Calculated properties

Crystal  System  Functional  Remark  E_elec(products) − E_elec(reactants) [eV]  Thermodynamic driving force as ΔG of reaction at 200 °C, each gas at 1 bar [eV]  Thermodynamic driving force as ΔG of reaction at 300 °C, each gas at 1 bar [eV]  Thermodynamic driving force as ΔG of reaction at 400 °C, each gas at 1 bar [eV]
the reaction Ir(C2H4)2Cp(g) + 49/2 H2O2(g) → Ir(s) + 9 CO2(g) + 31 H2O(g)  -  optB88-vdW//rev-vdW-DF2  this method missed its lab check, putting depositions too far uphill  -77.09  -86.83  -88.76  -90.64
reaction WCl5(g) + 9/2 SiH2I2(g) → WSi2(s) + 5/2 SiCl2(g) + 9 HI(g)  -  r2SCAN+rVV10//rev-vdW-DF2  this method missed its lab check, putting depositions too far uphill  5.94  1.80  1.05  0.29
reaction 7 AlH3(N(CH3)3)(g) + Ti(CH3)Cl3(g) → Al3Ti(s) + AlH2(CH3)(g) + 3 AlH2Cl(g) + 7 N(CH3)3(g) + 13/2 H2(g)  -  rev-vdW-DF2  this method missed its lab check, putting depositions too far uphill  2.49  -3.99  -5.21  -6.44
the reaction 28 TiAl(s) + Ti(N(CH3)2)2Cl2(g) → 14 TiAl2(s) + TiCl2(s) + 2 Ti2N(s) + 6 TiH2(s) + 4 TiC(s)  -  r2SCAN+rVV10//rev-vdW-DF2  this method missed its lab check, putting depositions too far uphill  -19.68  -18.17  -17.66  -17.16
the reaction Ni(CH2CHCH2)2(g) + 6 SiH2I2(g) → NiSi2(s) + 4 SiHI3(g) + 2 CH3CHCH2(g) + 3 H2(g)  -  RPBE//rev-vdW-DF2  this method missed its lab check, putting depositions too far uphill  -2.51  -3.38  -3.57  -3.78
reaction TiCpCl3(g) + Si2Cl6(g) + 7 H2(g) → TiSi2(s) + 5/2 C2H4(g) + 9 HCl(g)  -  RPBE//rev-vdW-DF2  this method missed its lab check, putting depositions too far uphill  6.41  4.51  4.06  3.62
reaction Rh(EtCp)(chd)(g) + 35/2 H2(g) → Rh(s) + 13 CH4(g)  chd: 1,3-cyclohexadiene  RPBE//rev-vdW-DF2  this method missed its lab check, putting depositions too far uphill  -15.45  -10.63  -10.15  -9.61
reaction RuOF4(g) + 1/2 chd(g) → Ru(s) + 1/3 C6H6(g) + CF2O(g) + 2 HF(g)  chd: 1,3-cyclohexadiene  rev-vdW-DF2  this method missed its lab check, putting depositions too far uphill  -3.12  -4.36  -4.61  -4.85
the reaction Co(iPr-dad)2(g) + Al(CH3CH(CH2)CH3)3(g) → CoAl(s) + 8 CH3CCH(g) + 4 HCN(g) + 23/2 H2(g)  iPr-dad: 1,4-diisopropyl-1,4-diazabutadiene  RPBE//rev-vdW-DF2  this method missed its lab check, putting depositions too far uphill  22.15  3.39  0.19  -3.02
reaction 1/2 [Cu(iPr-amd)]2(g) + 3 Al(CH3)3(g) → CuAl2(s) + Al(iPr-amd)(CH3)2(g) + 7/4 C2H4(g) + 7/2 CH4(g)  iPr-amd: N,N'-diisopropylacetamidinate  rev-vdW-DF2  this method missed its lab check, putting depositions too far uphill  -3.11  -4.11  -4.33  -4.53
the reaction MoO2Cl2(g) + 3 CH3OH(g) → Mo(s) + 3 HCHO(g) + 2 HCl(g) + 2 H2O(g)  -  rev-vdW-DF2  this method missed its lab check, putting depositions too far uphill  4.00  1.64  1.24  0.84
reaction 2 NiAl(s) + Al(CH3CH(CH2)CH3)3(g) → Ni2Al3(s) + 21/4 C(s) + 27/4 CH4(g)  -  rev-vdW-DF2  this method missed its lab check, putting depositions too far uphill  -3.13  -6.94  -7.64  -8.32
balanced reaction TaBr5(g) + 5 Al(CH3)3(g) ⟶ Ta(s) + 5 CH3(g) + 5 Al(CH3)2Br(g)  -  optB88-vdW//rev-vdW-DF2  this method missed its lab check, putting depositions too far uphill  6.94  3.69  3.10  2.51
reaction Ti(CH3CH(CH3)O)4(g) + 2 Al(N(CH3)2)3(g) → TiAl2(s) + 4 CH3CHCH2(g) + 2 CH3NCH2(g) + 4 HCN(g) + 4 CO(g) + 13 H2(g)  -  RPBE//rev-vdW-DF2  this method missed its lab check, putting depositions too far uphill  21.52  1.42  -2.00  -5.44
reaction 2 RuH2(PF3)4(g) + 3 SiHCl3(g) + H2(g) → Ru2Si3(s) + 8 PF3(g) + 9 HCl(g)  -  rev-vdW-DF2  this method missed its lab check, putting depositions too far uphill  7.90  -0.40  -2.00  -3.57
the reaction Co(iPr-dad)2(g) + 2/3 Si3H8(g) → CoSi2(s) + 8/3 CH3CCH(g) + 2 CH3CN(g) + C2H4(g) + 2 HCN(g) + 22/3 H2(g)  iPr-dad: 1,4-diisopropyl-1,4-diazabutadiene  RPBE//rev-vdW-DF2  this method missed its lab check, putting depositions too far uphill  8.04  -3.00  -4.93  -6.87
the reaction CoH(PF3)4(g) + 1/2 Si2H6(g) → CoSi(s) + 4 PF3(g) + 2 H2(g)  -  rev-vdW-DF2  this method missed its lab check, putting depositions too far uphill  0.64  -2.75  -3.39  -4.02
reaction Mo(N(CH3)2)4(g) + 2 SiH3N(CH3)2(g) → MoSi2(s) + 6 CH3NCH2(g) + 6 H2(g)  -  RPBE//rev-vdW-DF2  this method missed its lab check, putting depositions too far uphill  3.32  -3.55  -4.74  -5.95
the reaction 3 Ni(CH2CHCH2)2(g) + H2(g) + SiH4(g) → Ni3Si(s) + 6 CH3CHCH2(g)  -  optB88-vdW//rev-vdW-DF2  this method missed its lab check, putting depositions too far uphill  -6.73  -7.47  -7.73  -7.98
reaction Ti(N(CH3)2)4(g) + 2 Al(CH3)2Cl(g) → TiAl(s) + Al(CH3)Cl2(g) + 1/2 HN(CH3)2(g) + 7/2 CH3NCH2(g) + 3 CH4(g)  -  rev-vdW-DF2  this method missed its lab check, putting depositions too far uphill  3.36  0.05  -0.58  -1.20
reaction 2 NiCp2(g) + Si3H8(g) → Ni2Si(s) + 2 cyclo[CH(SiH3)CHCHCHCH](g) + 2 CpH(g)  -  RPBE//rev-vdW-DF2  this method missed its lab check, putting depositions too far uphill  -3.31  -3.75  -3.87  -3.97
reaction RuH2(PF3)4(g) + 3 [AlH(CH3)2]2(g) → RuAl6(s) + 4 PF3(g) + 4 H2(g) + 12 CH3(g)  -  RPBE//rev-vdW-DF2  this method missed its lab check, putting depositions too far uphill  21.09  9.08  6.90  4.74
reaction 16/3 CuAl2(s) + [CuCl]4(g) → 28/3 CuAl(s) + 2/3 [AlCl3]2(g)  -  RPBE//rev-vdW-DF2  this method missed its lab check, putting depositions too far uphill  -5.63  -4.99  -4.85  -4.72
reaction Ni(acac)2(g) + 3/2 [Al(N(CH3)2)3]2(g) → NiAl(s) + 2 Al(N(CH3)2)2(acac)(g) + 5 CH3NCH2(g) + 5/2 H2(g)  acac: acetylacetonate  r2SCAN+rVV10//rev-vdW-DF2  this method missed its lab check, putting depositions too far uphill  5.49  -0.97  -2.11  -3.25
the reaction 1/2 RuSi(s) + SiH3N(CH3)2(g) → 1/4 Ru2Si3(s) + 1/4 Si3N4(s) + 1/2 H2(g) + 2 CH4(g)  -  optB88-vdW//rev-vdW-DF2  not checked against measurements  -3.28  -3.95  -4.08  -4.22
reaction 3 Mo(s) + SiH4(g) → Mo3Si(s) + 2 H2(g)  -  r2SCAN+rVV10//rev-vdW-DF2  not checked against measurements  -1.55  -2.05  -2.14  -2.23